Calculated properties

| crystal | system | functional | remark | E(ε) − E(0) [meV per atom] |
|---|---|---|---|---|
| K2NiF4-type Ba2O4Zr | +3% axial strain along [110] at fixed cross-section | RPBE | doubtful: it includes the strain energy of another functional's geometry | -0.527 |